Simulation summary

crystal	symmetry	theory	result
AgPtSr2	R3m	r2SCAN	density 5.638 g/cm3; average nearest-neighbor distance 2.962 Å; lattice constant a 4.623 Å; c-axis lattice parameter 22.83 Å; mean Ag-site bond distance (CN = 3) 2.669 Å
AlReV2	P42/mmc	r2SCAN	density 9.510 g/cm3; average nearest-neighbor distance 2.456 Å; lattice constant a 4.725 Å; c-axis lattice parameter 4.928 Å; mean Re-site bond distance (CN = 14) 2.779 Å
NbHf2Si2Ge	Cmmm	r2SCAN	density 9.305 g/cm3; average nearest-neighbor distance 2.660 Å; lattice constant a 3.784 Å; cell length b 4.790 Å; c-axis lattice parameter 11.40 Å; mean Nb-site bond distance (CN = 12) 2.895 Å
HgCuAgGeTe4	Ama2	r2SCAN	density 6.475 g/cm3; average nearest-neighbor distance 2.618 Å; lattice constant a 9.221 Å; cell length b 8.831 Å; c-axis lattice parameter 12.03 Å; mean Te-site bond distance (CN = 4) 2.716 Å